Calculated properties

K6OSe2 (P-3m1) was studied in AM05, where its calculated Eg^dir equals 1.674 eV.

rhombohedral carbon bisulfide (CS2) (No. 167) (at 1 gigapascals) was studied in Hartree-Fock, where its calculated Eg^dir equals 9.964 eV.

monoclinic BaV2O5 (No. 12) was studied in PET-OMat-S (machine-learned potential), where its minimum optical phonon frequency ω_min at the Γ point (imaginary modes negative) equals -258.0 cm-1.

Within vdW-DF2, O (I4/mmm) (at 6 GPa) is found to have a mean atomic volume of 10.0 Å³ per atom.

Within LDA (VWN), tetragonal Ru4CoAu4 (No. 139) ((100)-plane biaxial strain: -3.6%) is found to have a magnetization M of 0.28 μB/atom.

tetragonal gallium orthovanadate (GaVO4) (No. 141) was studied in DFT-PBEsol, where its mean atomic volume equals 11.5 Å³ per atom.

Within DFT (LDA), rhombohedral Co2AgSb4 (No. 166) is found to have an enthalpy of formation of -0.08 eV/atom.

Within SCAN+rVV10, MnP-type vanadium(II) sulfide is found to have a density of states N(E) averaged over approximately EF ± 0.2 eV of 0.861 states/eV per atom.

tetragonal K3SeO4F (No. 140) was studied in CAM-B3LYP, where its calculated E_gap equals 9.26 eV.

Within DFT-PBEsol, rhombohedral Be2BO3H (No. 167) ((0001)-plane biaxial strain: +3%) is found to have a mean atomic volume of 9.9 Å³ per atom.

orthorhombic Cs2FeSe2 (No. 72) was studied in DFT-r2SCAN, where its mean atomic volume equals 35.6 Å³ per atom.

trigonal BaOsGeO6 (No. 149) was studied in TASK (remark: doubtful: the gap is so narrow that the bands may be inverted), where its orientationally averaged effective hole mass (harmonic average) equals 1.748 m0.

monoclinic ZrPtNi3Pd (No. 9) was studied in BEEF-vdW (remark: doubtful: it includes the strain energy of another functional's geometry), where its enthalpy of formation equals -0.45 eV/atom.

Within SevenNet-l3i5 (machine-learned potential), monoclinic SrHOI (No. 12) (remark: without LO-TO splitting) is found to have a maximum zone-center phonon frequency (no LO-TO splitting) of 3640 cm-1.

hexagonal AsSeF (No. 186) was studied in DFT-r2SCAN, where its mean atomic volume equals 19.7 Å³ per atom.

In the lab, unstrained SrO (cubic, Fm-3m) shows a density of 4.99 g/cm³ (single crystal, 300 K). rocksalt strontium monoxide ((110)-plane biaxial strain: +2%) was studied in DFT-HSE06, where its volumetric mass density equals 4.860 g/cm3, its nearest-neighbor distance averaged over all atoms equals 2.593 Å, its min. O–1NN distance equals 2.593 Å, its maximum first-shell O–neighbour separation r_max equals 2.635 Å and its out-of-plane strain normal to (110) equals -1.276 %.

Within DFT-r2SCAN, WAu5 (P-62m) (+2.4% biaxial strain in the (0001) plane, other dimensions held) is found to have a reflectance R at λ = 589 nm of 48.42 %, a refractive index at 589 nm of 3.786, an optical constant k at λ = 589 nm of 2.541, a refractive index at 193 nm of 1.250 and an optical constant k at λ = 193 nm of 1.974.

CdHg4Se3STe (C2221) (+1% biaxial strain in the (010) plane) was studied in DFT-r2SCAN, where its calculated E_gap equals 0.00 eV.

Within DFT-PBEsol, monoclinic Pb2Sn3HgTe6 (No. 12) (under uniaxial strain of -0.8% in the [010] direction) is found to have a density of states N(E) averaged over approximately EF ± 0.4 eV of 0.312 states/eV per atom and a uniaxial tensile stress (negative in compression) of -0.391 GPa.

Within DFT-PBEsol, monoclinic Ge6Si5C3 (No. 8) (under uniaxial strain of -1% in the [001] direction) is found to have a density of states N(E) averaged over approximately EF ± 0.4 eV of 0.085 states/eV per atom, a strain energy of 0.777 meV per atom and a uniaxial tensile stress (negative in compression) of -1.408 GPa.

Within DFT-PBEsol, rhombohedral Al6Si5 (No. 167) (at 5 gigapascals) is found to have an orientationally averaged effective hole mass (harmonic average) of 0.339 m0.

rhombohedral IrCo4Al2 (No. 160) was studied in MACE-MPA-0 (machine-learned potential), where its minimum optical phonon frequency ω_min at the Γ point (imaginary modes negative) equals 55.36 cm-1.

Within PET-OMat-S+D3(BJ) (machine-learned potential), KHI2 (R-3m) (remark: without LO-TO splitting) is found to have a maximum zone-center phonon frequency (no LO-TO splitting) of 854 cm-1.

hexagonal VGa2 (No. 180) was studied in DFT-r2SCAN, where its mean atomic volume equals 14.8 Å³ per atom.